{"formula": "Ge1 Se1 Te1", "sg": "#25", "case": "two-dimensional crystal, 3-layer slab", "xc": "rVV10", "remark": "doubtful", "workfunction [eV]": 4.81}
{"formula": "Fe1 Sn2 Y6", "sg": "#189", "case": "(10-10) face, 20.9 Å slab", "xc": "PBEsol", "workfunction [eV]": 3.19}
{"formula": "Ag2 Cu1 In1 S4", "sg": "#82", "case": "(100) face, 8.4 Å slab", "xc": "HSEsol", "workfunction [eV]": 5.67}
{"formula": "CaAuCuGe2", "sg": "I-4m2", "case": "(100) surface, 8.5 Å film", "xc": "r2SCAN+SOC", "workfunction [eV]": 4.18}
{"formula": "Pd3AgTe", "sg": "P21/m", "case": "(010) surface, 4.7 Å film", "xc": "r2SCAN+SOC", "workfunction [eV]": 4.43}
{"formula": "Ni2 Rh1 Sc3", "sg": "#123", "case": "(110) face, 6.6 Å slab", "xc": "HSE06", "workfunction [eV]": 3.77}
{"formula": "Co1 P1 S1", "sg": "#31", "case": "(010) face, 13.1 Å slab", "xc": "r2SCAN", "remark": "doubtful", "workfunction [eV]": 5.18}
{"formula": "Al5 Co2 Ni2 Ru1", "sg": "#38", "case": "(010) face, 6.0 Å slab", "xc": "vdW-DF2", "workfunction [eV]": 4.99}
{"formula": "CrTiHfN3", "sg": "P3m1", "case": "(11-20) surface, 4.6 Å film", "xc": "r2SCAN", "remark": "not the ground state; doubtful", "workfunction [eV]": 3.83}
{"formula": "Cu2 Hf1", "sg": "#191", "case": "(10-11) face, 20.1 Å slab", "xc": "HSEsol", "workfunction [eV]": 4.17}
{"formula": "Al2 Ga2 Mg1", "sg": "#139", "case": "(100) face, 4.1 Å slab", "xc": "HSE06", "workfunction [eV]": 4.10}
{"formula": "Al1 Mg1 Ni1 Ru1", "sg": "#216", "case": "(110) face, 8.4 Å slab", "xc": "optB86b-vdW", "workfunction [eV]": 4.48}
{"formula": "Ru5 Y1 Zr4", "sg": "#123", "case": "(110) face, 9.2 Å slab", "xc": "HISS", "workfunction [eV]": 4.11}
{"formula": "Mo2 Si8 V1 W1", "sg": "#35", "case": "(010) face, 11.7 Å slab", "xc": "HSE06", "workfunction [eV]": 4.52}
{"formula": "C4 Mo2 Nb1 Ti1", "sg": "#12", "case": "(010) face, 4.6 Å slab", "xc": "r2SCAN", "workfunction [eV]": 4.10}
{"formula": "Ag1 Au2 Nb1", "case": "(110)-oriented film, roughly 8 Å in thickness, outermost Ag sites occupied by Zn", "xc": "PBEsol", "workfunction [eV]": 4.61}
{"formula": "Mo2 N1", "sg": "#59", "case": "(100) face, 7.2 Å slab", "observed": "Mo2 N1 (phase not stated): work function 5.33 eV", "xc": "PBEsol", "workfunction [eV]": 4.12}
{"formula": "Cl1 Ni1 O3 Sr2", "case": "(100)-oriented film, roughly 8 Å in thickness, outermost Ni sites occupied by Co", "xc": "LDA", "workfunction [eV]": 4.48}
{"formula": "perovskite RbCuF3", "sg": "#140", "case": "(100) face, 8.8 Å slab", "xc": "PBEsol", "workfunction [eV]": 6.06}
{"formula": "Ba1 Ge2 Sn2", "sg": "#139", "case": "(100) face, 9.8 Å slab", "xc": "mBEEF", "workfunction [eV]": 3.64}
{"formula": "Sb1 Se8 V4", "sg": "#216", "case": "(001) face, 5.1 Å slab", "xc": "r2SCAN", "workfunction [eV]": 5.29}
{"formula": "Mg4La2AuAg", "sg": "Amm2", "case": "(110) surface, 8.0 Å film", "xc": "WC", "workfunction [eV]": 2.91}
{"formula": "Ti2Pt3", "sg": "Cmcm", "case": "(001) surface, 9.2 Å film", "xc": "PBEsol", "workfunction [eV]": 4.62}
{"formula": "Cu2 Ta1 Zn3", "sg": "#123", "case": "(110) face, 4.0 Å slab", "xc": "LDA", "workfunction [eV]": 4.23}
{"formula": "Ti4SbN2S", "sg": "P-6m2", "case": "(11-20) surface, 7.9 Å film", "xc": "HSE06", "workfunction [eV]": 3.82}
{"formula": "Pt5 Ti1", "sg": "#65", "case": "(100) face, 7.7 Å slab", "xc": "HISS", "workfunction [eV]": 5.16}
{"formula": "N2 Ta1 Y1", "sg": "#194", "case": "(11-20) face, 4.7 Å slab", "xc": "r2SCAN", "workfunction [eV]": 3.28}
{"formula": "Au3 Pt1", "sg": "#166", "case": "(11-20) face, 5.7 Å slab", "xc": "HSE06", "workfunction [eV]": 4.96}
{"formula": "In2 Mg1 Rh1", "sg": "#63", "case": "(001) face, 16.8 Å slab", "xc": "PBEsol", "workfunction [eV]": 3.90}
{"formula": "CrAu8Ag2", "sg": "P-1", "case": "(001) surface, 7.6 Å film", "xc": "HSE06", "remark": "not the ground state", "workfunction [eV]": 4.66}
{"formula": "ScCoP", "sg": "Pnma", "case": "(010) surface, 7.4 Å film", "xc": "PBEsol", "workfunction [eV]": 4.04}
{"formula": "Ag2 In1 S1 Se2", "sg": "#9", "case": "(010) face, 12.5 Å slab", "xc": "r2SCAN+D3(BJ)-ATM", "workfunction [eV]": 5.92}